The reaction [C6H5N]H* + Ru(EtCp)2 → [C6H5N]Ru(EtCp)* + EtCpH (Ru(EtCp)2 = bis(ethylcyclopentadienyl)ruthenium) at a full inhibitor layer of aniline (bound by aniline → C6H6N* + H*; 1.4 per nm²), less one molecule per cell, on dried amorphous SiO2, with strained, exposed Si and 1.4 free OH per nm² (1.45 nm² cell) was studied in optB88-vdW//r²SCAN+rVV10 (remark: not checked against measurements; crowded by its periodic images; one patch of a glass that a learned potential made; the slab has a lower form), where its reaction barrier from the adsorbed state equals 2.92 eV.
Within transition-state theory on optB88-vdW//r²SCAN+rVV10, SiH3(NSi2H6) adsorbed on a full inhibitor layer of aniline (bound by aniline → C6H6N* + ½ H2; 4.5 per nm²) on pristine TiN(100) (1.78 nm² cell) (remark: not checked against measurements; its electronic state is in doubt; with estimated vibrations) is found to have a log10 of the rate constant for non-dissociative desorption in s⁻¹ at 150 °C of 11.8 and a log10 of the rate constant for non-dissociative desorption in s⁻¹ at 250 °C of 12.6.
H2O adsorbed on a full inhibitor layer of acetic acid (bound by AcOH + OH* → C2H3O2* + H2O; 6.7 per nm²) on amorphous HfO2 surface bearing 6.7 OH groups per nm² (1.19 nm² cell) was studied in transition-state theory on optB88-vdW//r²SCAN+rVV10 (remark: r2SCAN+rVV10 missed its lab check on layers' densities and losses; one patch of a glass that a learned potential made), where its Arrhenius parameter Ea of molecular desorption at 250 °C equals 0.50 eV, its log10 of the rate constant for non-dissociative desorption in s⁻¹ at 150 °C equals 10.0, its log10 of the rate constant for non-dissociative desorption in s⁻¹ at 250 °C equals 11.1, its log10 of the rate constant for non-dissociative desorption in s⁻¹ at 350 °C equals 11.9 and its log10 of the rate constant for non-dissociative desorption in s⁻¹ at 450 °C equals 12.4.
Within rev-vdW-DF2//r²SCAN+rVV10, the reaction Hf(NMe2)4 → Hf(NMe2)3* + NMe2* (Hf(NMe2)4 = tetrakis(dimethylamido)hafnium) at a full inhibitor layer of (dimethylamino)trimethylsilane (bound by SiMe3(NMe2) → SiC5H14N* + ½ H2; 2.2 per nm²) on bare ruthenium(10-10) (0.92 nm² cell) (remark: not checked against measurements; an unconfirmed saddle; its electronic state is in doubt; r2SCAN+rVV10's magnetism here may be an artefact; the inhibitors move aside, over an unknown barrier) is found to have an apparent barrier (transition state vs. separated reactants) of 1.39 eV and a ΔETS = ETS(with inhibitor) − ETS(without inhibitor), best site on each surface of 4.88 eV.
The reaction HfCl4 → HfCl3* + Cl* at a full inhibitor layer of phenol (bound by phenol → C6H5O* + ½ H2; 2.7 per nm²), less one molecule per cell, on bare tungsten(110) (1.48 nm² cell) was studied in r²SCAN+rVV10, where its Bader net atomic charge of the reacting Hf at the saddle point equals 1.85 e and its Bader net atomic charge of the reacting Cl at the saddle point equals -0.64 e.